Simulation summary

Formula & Case & Theory & Remark & ²⁹Si isotropic hyperfine coupling constant [MHz] & ²⁹Si anisotropic hyperfine parameter b (with A∥ = a + 2b) [MHz] \\
\hline
diamond cubic Si & Sb$_\text{Si}$-Si$_\text{i}$ pair, charge 0, spin 1/2, about Cs symmetry, nucleus: Si with 4 Si at 2.35 to 2.41 Å, 3.21 Å from the atom with the most spin, mean of 2 alike & r²SCAN on HSE06 geometries & the isotropic part lacks core polarization & -78.4 & -1.81 \\